Calculated properties

Zr-Ti-Pd compound ZrTi3Pd12 (space group No. 123) / r2SCAN / states at the Fermi level 0.30 per eV per atom
Sn6AsTe3Se2 (space group C2/m) / r²SCAN+rVV10 / width of hyperbolic range 0.00 eV / mean interband ε2 from 800 to 2500 nm 21
Rh-Ir-Zn compound RhIrZn2 (space group No. 225) / r2SCAN / states at the Fermi level per eV per atom of its element (Rh 4d) 0.93 / states at the Fermi level per eV per atom of its element (Ir 5d) 0.94 / states at the Fermi level per eV per atom of its element (Zn 3d) 0.034
magnesium manganese boride MgMnB4 (space group No. 65) / r2SCAN / states at the Fermi level per eV per atom of its element (Mn 3d) 0.36 / states at the Fermi level per eV per atom of its element (B 2p) 0.032